Computed values

crystal & symmetry & case & method & remark & result \\
\hline
Ru5TaTi4 & P4/mmm & (101) surface, 12.0 Å thin film & HISS & doubtful: it includes the strain energy of another functional's geometry & γ_surf 3.3 J m⁻² \\
TiMnO4 & P21/c & - & DD-RSH-CAM & - & calculated largest energy gap near the Fermi level 2.465 eV; calculated HOMO-LUMO energy gap ΔE_HL 2.465 eV; maximum spin magnetic moment on a single atom 2.897 Bohr magnetons \\
Bi2Ca3Sb & P6_3/mcm & - & PBEsol & - & minimum optical phonon frequency ω_min at the Γ point (imaginary modes negative) 35.52 1/cm \\
AgCuGeTe4Zn & I-4 & Cd at the Zn position (Cd_{Zn}), substituted fraction x = 1/5 & v2-sregTM & - & near-Fermi-level density of states (DOS, window half-width ≈ 0.4 eV) 0.153 states/eV per atom \\
Mg2Pd2Sc & P-3m1 & (0001) surface, 11.0 Å thin film & r2SCAN & - & mean nearest-neighbour (NN) spacing 2.729 Å; height difference between the highest and lowest nuclei in the film 9.331 Å; separation of the closest pair of atoms 2.726 Å \\
wurtzite manganese monotelluride & - & (11-20) surface, 6.6 Å thin film & LDA & not the ground state & magnetization M 2.4 μB/atom \\
HfS2Se2Ta & C2/m & nanosheet, 1-layer & rVV10 & - & ΔE_f -1.1 eV per atom \\
ordered RbAlSe1.5S0.5 & P1 & - & PET-MAD-S 1.6 (machine-learned potential) & - & ΔE_f -1.4 eV per atom \\
GeIn2O7Si & Cm & Sn at the In position (Sn_{In}), substituted fraction x = 1/6 & PBEsol & - & substitution energy 1.2 eV \\
MgSe3Zn2 & I-4m2 & - & vdW-DF3-opt1 & - & conduction-band effective mass 0.12 m0 \\
Ca3Ir4Si4 & I-42m & - & optB88-vdW & - & near-Fermi-level density of states (DOS, window half-width ≈ 0.4 eV) 0.389 states/eV per atom \\
L12 GeNi3 & Pm-3m & Re at the Ni position (Re_{Ni}), substituted fraction x = 1/24 & GAM & - & near-Fermi-level density of states (DOS, window half-width ≈ 0.4 eV) 0.813 states/eV per atom \\
HfSi2C3 & Imm2 & (100) surface, 4.8 Å film & PBEsol & - & γ_surf 2.3 J m⁻² \\
Fe4RuSi7 & I4/mmm & closely spaced dopants & PBEsol & - & near-Fermi-level density of states (DOS, window half-width ≈ 0.4 eV) 0.476 states/eV per atom; pair association energy (negative favors association) 0.297 eV \\
Mg2Al2S2Se3 & - & neutral Se vacancy (3-fold site) in a sheet, 36-atom cell & GAM & - & ionisation energy 4.6 eV \\
Cu2GeMgSe4 & I-42m & (100) surface, 11.4 Å thin film & PBEsol & - & calculated band-gap energy 0.6 eV \\